Calculated properties

Sn2SrCl6 (#157)
functional: optB86b-vdW
volume: 25 Å³/atom